DFT results

orthorhombic Ti₄NiC₂ (space group Cmcm), manganese-for-nickel substitution, 1 in 6; r2SCAN; lattice constant a 3.077 Å; lattice constant b 10.24 Å; lattice constant c 10.98 Å; mean distance from the doped site to its 6 nearest neighbours 2.453 Å; change in volume per atom -0.050 %
triclinic LiC₂HO₂ (0 1 0) (space group P1̄), 9.4 Å film; HSE12; calculated band gap 5.1 eV
hexagonal HgZnSTe (space group P6₃mc), arsenic-for-tellurium substitution, 1 in 8; MACE-MPA-0+D3(BJ) (machine-learned potential); substitution energy 0.8 eV
La2OS2 (space group Ibam), P substituting for O, 1 in 6; r2SCAN; substitution energy 7.2 eV
hexagonal RhAl₃ (0001) (space group P6₃/mmc), 3.9 Å film; HSE06; density of states within about 0.2 eV of the Fermi level 0.796 states/eV per atom
rhombohedral Pd₂Te₃ (101̄1) (space group R3̄c), 8.6 Å film; PBEsol; work function 4.9 eV
monoclinic ordered InP₀.₆As₀.₄ (space group C2); r2SCAN; lattice constant a 13.38 Å; lattice constant b 5.986 Å; lattice constant c 9.462 Å; density 5.060 g/cm³; mean distance to the nearest neighbour 2.576 Å; β of the conventional cell 135.0 °
rhombohedral SrI₂ (space group R3̄m), freestanding sheet, 2 layers; GW (G0W0@r2SCAN); calculated band gap 6.8 eV
BaTaNb3O6 (space group I4/mmm); SevenNet-l3i5 (machine-learned potential); volume 14 Å³/atom
Zr4AsSe3S2 (space group C2/m); HSE12s; calculated band gap 0.0 eV
hexagonal ordered W₀.₂Mo₀.₈N (space group P6̄m2), neutral nitrogen monovacancy (site 2 of 3), 40-atom cell, from the pure elements; r2SCAN; formation energy 0.2 eV
KCl2 (space group C2/m), (010) surface, 10.8 Å film; LDA; electron affinity 3.8 eV